Computed values

crystal  symmetry  case  method  remark  result
monoclinic KCN(010) surface  #9  6.5 Å film  LDA  -  conduction band minimum below the vacuum level 1.06 eV
rhombohedral CsReF6(11-20) surface  #148  8.0 Å film  r2SCAN  -  E_surf 0.04 J/m²
orthorhombic Ni5InSn2  #65  -  PET-OMat-S (machine-learned potential)  -  ΔH_mix relative to Ni5In3 (Cmmm) and Ni5Sn3 (Cmmm) -0.128 meV atom⁻¹
monoclinic LuYO4  #8  -  r²SCAN+D3(BJ)-ATM  doubtful  conduction-band effective mass 4.34 mₑ